Simulation summary

Compound & Case & Method & Remark & Reaction energy, ΔE [eV] \\
\hline
O vacancy in the near-interface region of SiO$_2$ on polar-face 4H-SiC & 5.2 Å into the amorphous SiO2 from interface 1, the Si face, (0001), of 4H-SiC against SiO2, total charge 0, reaction: Si-Si + a free H atom → Si• + H-Si, or a bridge of H & r²SCAN & one path at one site in one model; the start is hardly a minimum; not checked against measurements & -1.94 \\
a Si dangling bond (backed by two Si and one O) near the interface of HfSiO4 on Si(001) & 0.7 Å into the Si from interface 1, the upper (001) face of Si against HfSiO4, total charge 0, reaction: among the atoms of Si• + HCl, a step that breaks O-Hf and O-H and forms Si-H and Si-Cl & RPBE & one path at one site in one model; the start was held apart, and is no minimum; not checked against measurements & -0.76 \\
trivalent silicon center bonded to one Si and two O atoms near the interface in SiO$_2$-covered Si$_{0.75}$Ge$_{0.25}$(110) strained to match Si & 1.4 Å into the amorphous SiO2 from interface 1, total charge 0, reaction: Si-H + NH3 → Si-NH2 + H2 & HSE06 & one path at one site in one model; an end point may not be fully relaxed; the path dips below its start; not checked against measurements & -0.01 \\
an As dangling bond (backed by one As, one Ga and one In) near the interface of Al2O3 on As-terminated In0.5Ga0.5As(001) & 1.4 Å into the In0.5Ga0.5As from interface 2, the lower As-terminated (001) face of In0.5Ga0.5As against Al2O3, total charge 0, reaction: As-H + H2O → As-OH + H2 & RPBE & one path at one site in one model; an end point may not be fully relaxed; may include a change elsewhere in the stack; the path dips below its start; not checked against measurements & 0.91 \\